Q: What does PBEsol give for a V_O (q = 0) center (next to 1 Nb and 1 Ti) in Ba2NbTiO6 (P4/mmm) (30-atom supercell, referenced to the pure elements)?
A: The E_form is 6.24 eV.

Q: What does MACE-MPA-0 (machine-learned potential) give for an O_i (q = 0) center in CaGa2GeTe (P63mc) (30-atom supercell, referenced to the pure elements)?
A: The E_form is -4.08 eV.

Task: estimate the PBEsol result for a neutral Ga vacancy in GaAlAs2 (P2/m) (32-atom cell, from the pure elements).
Answer: E_form 2.31 eV

Task: estimate the r2SCAN result for a V_Nb (q = 0) center (next to 6 Se) in ordered NbWS1.5Se2.5 (P3m1) (36-atom supercell, referenced to the pure elements) (remark: doubtful: it includes the strain energy of another functional's geometry).
Answer: E_form 4.40 eV

Q: What does WC give for a Li_i (q = 0) center in MgO (Fm-3m) (magnesium-rich, 54 atoms/cell) (remark: doubtful: it includes the strain energy of another functional's geometry)?
A: The E_form is 4.80 eV.

Q: What does rSCAN give for a V_H (q = 0) center in AlSnN2H (P-6m2) (30-atom supercell, referenced to the pure elements) (remark: doubtful: it includes the strain energy of another functional's geometry)?
A: The E_form is 0.69 eV.

Q: What does LDA give for a Te_Sn (q = 0) center in ZrSnTe4 (P2/m) (24-atom supercell, referenced to the pure elements) (remark: doubtful: it includes the strain energy of another functional's geometry)?
A: The E_form is 0.57 eV.

Task: estimate the LDA result for a V_N (q = 0) center in TiN (P63/mmc) (nitrogen-rich, 48 atoms/cell) (remark: doubtful: it includes the strain energy of another functional's geometry).
Answer: E_form 3.30 eV

Q: What does PBEsol give for a neutral Li interstitial in GeSi2 (P3m1) (24-atom cell, Ge-rich)?
A: The E_form is 0.23 eV.

Q: What does MEAM (force field) give for a V_Pd (q = 0) center (site 1 of 2) in dhcp Pd (biaxially strained by +1% in the (0001) plane, supercell of 36 atoms, pure-element chemical potentials)?
A: The E_form is 1.57 eV.

Q: What does SevenNet-0 (machine-learned potential) give for a V_S (q = 0) center in ordered CdS0.5Se0.5 (R-3m) (28-atom supercell, referenced to the pure elements)?
A: The E_form is 1.41 eV.

Task: estimate the PBE+D3(BJ) result for a neutral Ag-on-Al antisite in Cs2AgAlCl6 (Fm-3m) (40-atom cell, from the pure elements) (remark: doubtful: it includes the strain energy of another functional's geometry).
Answer: E_form 4.49 eV